Calculated properties

| Compound | Case | Functional | Closest palladium–nitrogen distance, charge state +3 [Å] | Closest palladium–boron distance, charge state +2 [Å] | Closest palladium–boron distance, charge state 0 [Å] | Closest palladium–boron distance, charge state -2 [Å] |
|---|---|---|---|---|---|---|
| c-boron nitride | Pd$_\text{i}$ defect | DD-RSH-CAM | 1.89 | 1.89 | 1.87 | 1.74 |